rhombohedral ordered Sc0.5In0.5N [#166], (0001)-plane biaxial strain: +1.2% / DFT (PBEsol) / strain perpendicular to the (0001) plane: -0.681 %
ScMn2Sb2 [P-3m1], +2.4% biaxial strain in the (0001) plane / DFT (PBEsol) / strain perpendicular to the (0001) plane: -2.271 %
PbGeMo2Te6 [R3], +3% biaxial strain in the (0001) plane / rev-vdW-DF2 / strain perpendicular to the (0001) plane: -4.042 %
trigonal Pt3TeSe5 [#156], (0001)-plane biaxial strain: +1.5% / PBE+D3(BJ) / strain perpendicular to the (0001) plane: -1.878 %